Simulation summary

clean TiN(100) versus amorphous SiO2 with a surface OH density of 4.1 per nm², initial uptake of MoOF4 after the inhibitor bis(dimethylamino)dimethylsilane (100 Pa; a full layer wherever it stays), precursor partial pressure 10 Pa by transition-state theory on optB88-vdW//r²SCAN+rVV10 (no better than guessing on published processes) (remark: r2SCAN+rVV10 missed its lab check on sticking probabilities; first steps on ideal surfaces, not a film's selectivity; one patch of a glass that a learned potential made; the slab has a lower form; this approach missed its lab check on selectivity) -> log₁₀ of the uptake-rate ratio of TiN(100) to SiO2 at 250 °C 6.6
hydroxylated wurtzite ZnO(0001), with 5.6 bridging OH per nm², reaction O-H* + Hf(NMe2)4 → O-Hf(NMe2)3* + HNMe2 (Hf(NMe2)4 = tetrakis(dimethylamido)hafnium), 1.08 nm² cell, gas at 10 Pa by transition-state theory on rev-vdW-DF2//r²SCAN+rVV10 (remark: this method missed its lab check on sticking probabilities; crowded by its periodic images; the polar slab has an unscreened field) -> common logarithm of the rate coefficient for the reverse process (per second) at 250 °C 6.2, log10 of the reaction probability per impingement at T = 250 °C 0.0
TiSi2(001) (Strukturbericht C54, clean surface), surface Ti atom (bonded to 8 Si, and to N of the adsorbate; 0.1 Å below the adsorbate-free surface's top heavy atom) beside adsorbed atomic N, areal coverage of 0.64 per square nanometer by r²SCAN ΔSCF on r²SCAN+rVV10 geometries (remark: its lab check passed, but had no case like this; the thin slab distorts; the surface is metastable, as it has a lower form) -> ΔE_B(Ti 2p3/2) relative to the substrate line 0.52 eV, initial-state part of BE(Ti 2p3/2) − BE(substrate Ti 2p3/2) 0.91 eV, relaxation contribution to the Ti 2p3/2 chemical shift with respect to the substrate peak -0.39 eV
pair of neutral Y and Pd atoms in vacuum, lowest electronic state found, relative to the separated-atom limit by scalar-relativistic ωB97M-V (remark: not checked against measurements) -> interatomic potential energy U(r) at r = 2.2 Å -2.128 eV
gas-phase dissociative ionization e⁻ + MoCp2(OH)2 → MoCp2(OH) + OH⁺ + 2 e⁻ by r²SCAN-D4//ωB97X-D3(BJ) (remark: not checked against measurements) -> minimum energy thermochemically required for the reaction at 0 K 16.04 eV
dissociation of cyclo[CH(SiI)CHCHCHCH]* into cyclo[CH(Si)CHCHCHCH]* and I* on the Si-terminated IrSi(011) surface (axes b < a < c) by harmonic transition-state theory on RPBE//rev-vdW-DF2 -> log10(k_f/s⁻¹) at 200 °C 9.3, log10(k_f/s⁻¹) at 300 °C 10.0, log10(k_f/s⁻¹) at 400 °C 10.4, common logarithm of the rate constant of the back reaction in s⁻¹ per site, at 300 °C and unit coverages 7.1
4H-SiC in P63mc, As on Si's site next to a vacancy of Si, 4H polytype, charge -1, spin 1, on the quasi-cubic site of Si and the quasi-cubic site of Si, about C1 symmetry, nucleus: C with 3 Si at 1.83 to 1.85 Å, 3.4 Å from the atom with the most spin by PBEsol on HSE06 geometries -> isotropic ¹³C hyperfine coupling constant 47.1 MHz, dipolar ¹³C hyperfine coupling constant T (A∥ = a_iso + 2T) 23.7 MHz, N↑ − N↓ in the atom's Voronoi cell 0.554 electrons
amorphous InGaZnO4 of low density (5.24 g/cm³), O atom (bonded to 2 In, 1 Ga and 1 Zn; 2.76 Å from the defect) at an O vacancy (charge +2; the missing O was bonded to 1 In, 1 Ga and 2 Zn; nearest metals In at 2.3 Å, Zn at 2.4 Å, Zn at 2.5 Å, Ga at 2.8 Å and Zn at 3.4 Å) by r2SCAN meta-GGA (remark: such values missed their lab check; a learned potential made the glass) -> ¹⁷O quadrupolar coupling constant C_Q -2.89 MHz, EFG asymmetry parameter η 0.68
H at an O vacancy site in amorphous In Zn oxide with In and Zn in the atomic ratio 1:5, E_F at the conduction band edge, referenced to half the total energies of O2 and H2 by HSE06 hybrid DFT (remark: a learned potential made the glass; not checked against measurements) -> site-to-site standard deviation of the formation energy in charge state +1 0.34 eV
wurtzite GaN alloyed with Sc at 33.3% of the cation sites, (0001) film, -2% biaxial strain, Ga32Sc16N48 SQS cell, homogeneous polarization switching via the h-BN-like structure by HSE06 on r²SCAN+rVV10 geometries -> calculated band-gap energy (at the transition state) 3.5 eV
amorphous SiO2 slab with a surface OH density of 4.1 nm⁻² bearing the O-Ru(CO)3(tmm·H)* species from addition of Ru(tmm)(CO)3 to O-H*, reaction Ru(CO)3(tmm·H)* + H2 → Ru(CO)2(tmm·H)(H2)* + CO, 1.45 nm² of surface per supercell by optB88-vdW//r²SCAN+rVV10 (remark: not checked against measurements; a lower path may exist; one patch of a glass that a learned potential made; the ligand could probably leave far faster unaided; the slab has a lower form) -> ΔE‡ (from the adsorbed state) 1.46 eV, ΔE‡ relative to the separated reactants 1.34 eV
aqueous cleavage of the Si-O bond of Si(OH)2-O in the ring Si(OH)2O(SiH2O)4 (a cluster model of SiO2) by acid hydrolysis with H3O⁺, with 3 extra explicit water molecules and 1 M etchant, via an associative route by r²SCAN-D4/SMD//B3LYP-D4 (remark: this method missed its lab check; probably too high, as the hydronium must stay beside the bond) -> Gibbs free energy of the product complex relative to the separated reactants at 25 °C 46.7 kJ/mol
the gas-phase dissociative electron attachment e⁻ + BCl3(PH3) → BCl2(PH3) + Cl⁻ by PBE0-D3(BJ)//ωB97X-D3(BJ) (remark: not checked against measurements) -> minimum energy thermochemically required for the reaction at 0 K 0.80 eV
Ru in No. 194, silver on the ruthenium sublattice at the γ_us configuration for (10-10) slip by 1/3[-12-10] by r2SCAN meta-GGA -> silver Bader net charge at the nearest site to the fault plane -0.10 e, d_NN(Ag), site closest to fault plane 2.585 Å, silver Bader net charge away from the fault (bulk-like site) -0.12 e, d_NN(Ag) far from the fault 2.693 Å, relaxation volume far from the fault 3.1 Å^3
single N-for-O substitution in amorphous-phase Ga2O3, at the oxygen site whose three bonds to gallium measured 1.90, 1.90 and 1.98 Å before defect formation by HSE06 (relaxed in HSE06) (remark: a learned potential made the glass; not checked against measurements, and a related check on crystals missed; one site in one model) -> (0/+1) donor level below the conduction band 2.29 eV, (-1/0) acceptor level below the conduction band 1.68 eV, (-1/+1) transition level above the valence band 1.72 eV, (0/+1) donor level above the valence band 1.42 eV, (-1/0) acceptor level above the valence band 2.02 eV
the Σ33 (225)[1-10] symmetric tilt grain boundary in fcc Ag by r2SCAN meta-GGA (remark: this method missed its lab check; may include another fault beside the boundary; a lower structure may exist; may depend on the cell's size) -> E_GB 0.387 J/m², excess volume divided by interface area, δV 0.20 Å